formula & space group & case & theory & remark & result \\
\hline
delafossite ScCuO₂ & R3̄m & v(Sc) & r²SCAN with HSE06 band edges & further charges may be stable & triple acceptor level (2−/3−) above Ev 0.90 eV; triple acceptor level (2−/3−) below Ec 2.70 eV \\
Ga₃InN₄ & P4̄3m & Hᵢ & HSE06 & - & donor level (+/0) above Ev 2.13 eV; donor level (+/0) below Ec 0.02 eV \\